Compound  Case  Method  Remark  Result
hydroxylated α-cristobalite SiO2(101) (single silanols, 4.9 OH/nm²)  reaction Ge-O-H* + InMe3 → Ge-O-InMe2* + CH4 (next cycle's ligand exchange; following O-H* + GeCl4 → O-GeCl3* + HCl and then O-GeCl3* + H2O → O-GeCl2(OH)* + HCl and then O-GeCl2(OH)* + H2O → O-GeCl(OH)2* + HCl and then O-GeCl(OH)2* + H2O → O-Ge(OH)3* + HCl; the grafted Ge is bonded to one O of the surface), 1.63 nm² cell  HSE06-D3(BJ)//r²SCAN+rVV10  not checked against measurements  reactant adsorption energy (negative if bound) -0.90 eV; energy of reaction ΔEr (reactants and products both separated) -1.58 eV; net energy change from isolated reactants to isolated products at the most favorable site examined -1.76 eV; energy of reaction with all products still adsorbed, relative to the isolated reactants -1.71 eV; gaseous product desorption energy 0.13 eV
clean AlN(10-10) slab  etch step *AlCl2 + Cl2(g) → *AlCl2-Cl + Cl (on 1 Al and 1 N), where Cl is shared with Al (Cl2 splitting its Cl-Cl bond; once the site has reacted with 2 Cl2), 0.93 nm² cell  rev-vdW-DF2//r²SCAN+rVV10  not checked against measurements  adsorption energy before reaction (negative if bound) -1.19 eV
sphalerite-type ZnS(110) carrying one H2S per surface Zn atom, one in three dissociated to SH and H  reaction S-H* + WF6 → S-WF5* + HF (first ligand exchange), 1.22 nm² cell  HSE06-D3(BJ)//r²SCAN+rVV10  not checked against measurements; the reference surface relaxed to a lower form  adsorption energy before reaction (negative if bound) -0.34 eV; E_rxn (separated products vs. separated reactants) -0.16 eV; E(adsorbed products) − E(separated reactants), before desorption -0.47 eV; product desorption energy 0.31 eV
surface-fluorinated bixbyite In2O3(111) (F coverage: 3.4 atoms/nm²)  ligand transfer F* + AlCl(CH3)2 → CH3* + AlFCl(CH3), which hands CH3 to a top In atom (originally bonded to 3 O and 3 F; already with 1 CH3 in place of as many F), 1.78 nm² cell  ωB97M-V//r²SCAN+rVV10  not checked against measurements; the reagent may bind far more strongly at the surface's O  adsorption energy before reaction (negative if bound) -2.37 eV
hydroxylated hexagonal La2O3(0001) (10.0 OH nm⁻²)  reaction O-H* + ZnEt2 → O-ZnEt* + C2H6 (first ligand exchange), 1.20 nm² cell  RPBE//r²SCAN+rVV10  not checked against measurements  adsorption energy before reaction (negative if bound) 0.47 eV; E_rxn (separated products vs. separated reactants) -0.97 eV; E(adsorbed products) − E(separated reactants), before desorption -0.72 eV; product desorption energy -0.25 eV
(001)-oriented SnF4 surface  ligand transfer F* + HCl → Cl* + HF, which hands Cl to a top Sn atom (originally bonded to 6 F), 1.65 nm² cell  r²SCAN+rVV10  not checked against measurements  adsorption energy before reaction (negative if bound) -0.28 eV; reaction energy at infinite separation of both reactants and products -0.30 eV
β-Si3N4(0001) with 6.0 F and 6.0 NH per nm²  etch step (*N)SiF3 + COF2(g) → *N(COF) + SiF4(g) (COF2 breaking the last Si-N back bond; once the site has reacted with 2 HF), 1.50 nm² cell  RPBE//r²SCAN+rVV10  not checked against measurements  reactant adsorption energy (negative if bound) 0.14 eV; energy of reaction for infinitely separated reactants and products -1.05 eV; net energy change from separated reactants to separated products at the best site located -1.19 eV; reaction energy ΔEr (free reactants to adsorbed products, desorption excluded) -0.88 eV
clean (001) surface of silicon with 2×1 periodicity  reaction Si4H10(g) → Si2H5* + Si2H5* (dissociative adsorption; the two halves go to the two atoms of one dimer) at whichever two nearby dimer atoms give the lowest path (bare Si and bare Si), 2.36 nm² cell  HSE06-D3(BJ)//r²SCAN+rVV10  not checked against measurements  adsorption energy before reaction (negative if bound) -1.29 eV; energy change on going from the separated reactants to the product -3.25 eV; E(product, best site found) − E(separated reactants) -3.26 eV
amorphous AlOF (a-AlOF)  ligand transfer F* + HBr → Br* + HF, which hands Br to a top Al atom (originally bonded to 4 F and 2 O), 1.39 nm² cell  HSE06-D3(BJ)//r²SCAN+rVV10  not checked against measurements; one site of one small amorphous model; the starting site has a lower form  adsorption energy before reaction (negative if bound) -0.61 eV; reaction energy at infinite separation of both reactants and products 0.17 eV; energy of the adsorbed products relative to the separated reactants, before desorption 0.12 eV; E_des of the gaseous product 0.05 eV
clean InAs(111)B-(2×2) surface  reaction AsH2C(CH3)3(g) → AsHC(CH3)3* + H* (dissociative adsorption) at two atoms of one trimer (bare As and bare As), 1.92 nm² cell  HSE06-D3(BJ)//r²SCAN+rVV10  not checked against measurements  adsorption energy before reaction (negative if bound) -0.67 eV; energy change on going from the separated reactants to the product -0.65 eV
(111)-oriented SrF2 surface  ligand transfer F* + Hacac → acac* + HF, which hands acac to a top Sr atom (originally bonded to 7 F), 1.29 nm² cell  HSE06-D3(BJ)//r²SCAN+rVV10  not checked against measurements  adsorption energy before reaction (negative if bound) -0.93 eV; reaction energy at infinite separation of both reactants and products 0.32 eV; energy of the adsorbed products relative to the separated reactants, before desorption -0.11 eV; E_des of the gaseous product 0.43 eV
(110)-oriented CuCl surface  ligand transfer Cl* + Zn(C2H5)2 → C2H5* + ZnCl(C2H5), which hands C2H5 to a top Cu atom (originally bonded to 3 Cl), 1.60 nm² cell  RPBE//r²SCAN+rVV10  not checked against measurements; the whole slab distorted, so it may not be the real surface  adsorption energy before reaction (negative if bound) 0.52 eV; energy of the adsorbed products relative to the separated reactants, before desorption 1.10 eV; ΔE (separated reactants → separated products, most stable surface structure found) 0.02 eV
clean (001) facet of monoclinic WO3  reaction NH3 → NH2* + H* (dissociative adsorption), 1.08 nm² cell  r²SCAN+rVV10  not checked against measurements  adsorption energy before reaction (negative if bound) -1.57 eV; energy change on going from the separated reactants to the product 0.37 eV; E(product, best site found) − E(separated reactants) 0.05 eV
GaN(10-10) surface with one NH2 bonded to each topmost Ga atom and one H to each topmost N atom  reaction N-GaMe2* + N → N-GaMe(CH2)* + NH (hydrogen abstraction by a radical; following N-H* + GaMe3 → N-GaMe2* + CH4; the grafted Ga is bonded to one N and one NH2 of the surface), 0.99 nm² cell  rev-vdW-DF2//r²SCAN+rVV10  not checked against measurements; no other adsorption site was searched  reactant adsorption energy (negative if bound) -0.10 eV
(110) surface of germanium with every outermost atom terminated by a single hydrogen atom  etch step Cl2(g) → Cl (on a further Ge) + Cl (on the site's own Ge and its neighbour Ge), with the surface's Ge-Ge and Ge-Ge (the named bond) parted (the first reaction of Cl2 near the Ge-Ge chain bond of (*Ge)(*GeH)2GeCl), 1.36 nm² cell  HSE06-D3(BJ)//r²SCAN+rVV10  not checked against measurements  reactant adsorption energy (negative if bound) -0.26 eV; E_rxn (product minus isolated reactants) -0.66 eV
hydroxylated (010) surface of β-Ga2O3 with terminal and bridging OH densities of 5.8 and 5.8 nm⁻², respectively  reaction O-H* + Ga(acac)3 → O-Ga(acac)2* + Hacac (first ligand exchange), 1.37 nm² cell  RPBE//r²SCAN+rVV10  not checked against measurements; a bond of the adsorbed molecule has already changed; that state lies past the path's highest saddle  adsorption energy before reaction (negative if bound) 1.69 eV
(100)-oriented HfF4 surface  ligand transfer F* + SiCl3(CH3) → Cl* + SiFCl2(CH3), which hands Cl to a top Hf atom (originally bonded to 6 F), 1.52 nm² cell  RPBE//r²SCAN+rVV10  not checked against measurements  adsorption energy before reaction (negative if bound) 0.52 eV; reaction energy at infinite separation of both reactants and products -0.09 eV; energy of the adsorbed products relative to the separated reactants, before desorption 0.67 eV; E_des of the gaseous product -0.76 eV
H-terminated Ge(001)-(2×1) except at the reaction site  reaction SiH3CH3(g) → SiH3* + CH3* (dissociative adsorption; SiH3 goes to the Sn atom and CH3 to the Ge atom) at neighbouring atoms of two dimers in one row (bare Ge and bare Sn), 2.56 nm² cell  r²SCAN+rVV10  not checked against measurements  adsorption energy before reaction (negative if bound) -0.53 eV; energy change on going from the separated reactants to the product -1.48 eV
bare rutile TiO2(110)  reaction H2O → OH* + H* (dissociative adsorption), 1.15 nm² cell  rev-vdW-DF2//r²SCAN+rVV10  not checked against measurements; sensitive to the slab's thickness  adsorption energy before reaction (negative if bound) -0.97 eV; energy change on going from the separated reactants to the product -1.05 eV
Si0.5Ge0.5(100), with OH on each dimer's Si and H on its Ge, on alternate sides of the row  etch step (*Ge)2(*GeH)Si(OH) + HCl(g) → (*Ge)2SiCl(OH) + *GeH2 (HCl breaking the Si-Ge dimer bond), at the Si that starts bonded to O at 1.66, Ge at 2.39, Ge at 2.39 and Ge at 2.46 Å, whose 2.46 Å bond breaks, 1.22 nm² cell  HSE06-D3(BJ)//r²SCAN+rVV10  not checked against measurements; one random arrangement of the alloy  reactant adsorption energy (negative if bound) -0.47 eV; E_rxn (product minus isolated reactants) -0.98 eV
clean (110) facet of GaAs  etch step *GaF + HF(g) → *GaF-F + H (on 1 As) (HF splitting its H-F bond; once the site has reacted with 1 HF), 1.35 nm² cell  r²SCAN+rVV10  not checked against measurements  reactant adsorption energy (negative if bound) -0.97 eV
hydroxylated rutile SnO2(110) (4.7 terminal OH nm⁻², 4.7 bridging OH nm⁻²)  reaction O-Sn(iPr)(NMe2)2* + H2O → O-Sn(iPr)(NMe2)(OH)* + HNMe2 (co-reactant's ligand exchange; following O-H* + Sn(iPr)(NMe2)3 → O-Sn(iPr)(NMe2)2* + HNMe2; the grafted Sn is bonded to one O of the surface), 1.29 nm² cell  rev-vdW-DF2//r²SCAN+rVV10  not checked against measurements; sensitive to the slab's thickness  adsorption energy before reaction (negative if bound) -0.66 eV
clean Ni(100) surface  etch step NF3(g) → 2 F (each on 2 Ni) + NF (on 4 Ni) (NF3 breaking its N-F bond), 0.96 nm² cell  RPBE//r²SCAN+rVV10  not checked against measurements  adsorption energy before reaction (negative if bound) 0.18 eV; energy change from the separated reactants to the product -5.09 eV
bare ZrO2(-111) (monoclinic)  reaction Ti(OiPr)4 → Ti(OiPr)3* + OiPr* (dissociative adsorption), 1.33 nm² cell  RPBE//r²SCAN+rVV10  not checked against measurements  reactant adsorption energy (negative if bound) -0.23 eV; relative energy of the product (non-interacting reactants taken as zero) -0.04 eV; ΔEr (separated reactants → product) at the best site found -0.02 eV
hydroxylated m-HfO2(-111) with 2.3 terminal and 2.3 bridging OH per nm²  reaction O-H* + TiI4 → O-TiI3* + HI (first ligand exchange), 1.31 nm² cell  rev-vdW-DF2//r²SCAN+rVV10  not checked against measurements  reactant adsorption energy (negative if bound) -1.53 eV; energy of reaction ΔEr (reactants and products both separated) -1.24 eV; net energy change from isolated reactants to isolated products at the most favorable site examined -1.32 eV; energy of reaction with all products still adsorbed, relative to the isolated reactants -1.93 eV; gaseous product desorption energy 0.69 eV
(-111) surface of β-ZrF4  ligand transfer F* + Zn(CH3)2 → CH3* + ZnF(CH3), which hands CH3 to a top Zr atom (originally bonded to 6 F), 1.80 nm² cell  HSE06-D3(BJ)//r²SCAN+rVV10  not checked against measurements  adsorption energy before reaction (negative if bound) -0.58 eV; reaction energy at infinite separation of both reactants and products 1.31 eV; energy of the adsorbed products relative to the separated reactants, before desorption 0.17 eV; E_des of the gaseous product 1.14 eV
amorphous InGaZnO4 with 6.9 OH per nm²  reaction O-H* + InCp → O-In* + CpH (first ligand exchange), 1.16 nm² cell  RPBE//r²SCAN+rVV10  not checked against measurements; a ligand has slipped in that state; one patch of a glass that a learned potential made  reactant adsorption energy (negative if bound) 0.69 eV
wurtzite-phase ZnO(10-10) carrying 3.0 terminal OH/nm², 3.0 bridging OH/nm² and 3.0 H2O/nm²  reaction O-H* + Si2Cl6 → O-Si(SiCl3)Cl2* + HCl (first ligand exchange; SiCl3 = trichlorosilyl), 1.34 nm² cell  HSE06-D3(BJ)//r²SCAN+rVV10  not checked against measurements; that state lies past the path's highest saddle  adsorption energy before reaction (negative if bound) -1.18 eV
bare TiN(100)  etch step CH3Cl(g) → CH3 (on 1 Ti) + Cl (on 1 Ti) (CH3Cl breaking its C-Cl bond), 1.16 nm² cell  rev-vdW-DF2//r²SCAN+rVV10  not checked against measurements; its electronic state is in doubt  adsorption energy before reaction (negative if bound) -0.46 eV; energy change from the separated reactants to the product -1.77 eV
clean MgO(100) slab  ligand transfer O* + GeF4 → O-GeF3* + F*, which hands F to a top Mg atom (originally bonded to 5 O), 1.41 nm² cell  HSE06-D3(BJ)//r²SCAN+rVV10  not checked against measurements  adsorption energy before reaction (negative if bound) -2.46 eV; energy change from the separated reactants to the product -0.31 eV
ScF3(100) (5-fold-coordinated site)  ligand transfer F* + SnCl4 → Cl* + SnFCl3, which hands Cl to a top Sc atom (originally bonded to 5 F), 1.62 nm² cell  r²SCAN+rVV10  not checked against measurements  adsorption energy before reaction (negative if bound) -1.67 eV; reaction energy at infinite separation of both reactants and products 0.36 eV
fluorinated α-Al2O3(0001) with 15.3 F/nm²  ligand transfer F* + SiBr4 → Br* + SiFBr3, which hands Br to a top Al atom (originally bonded to 3 O and 3 F), 1.37 nm² cell  r²SCAN+rVV10  not checked against measurements  adsorption energy before reaction (negative if bound) -0.36 eV; ΔE (separated reactants → separated products, most stable surface structure found) 0.89 eV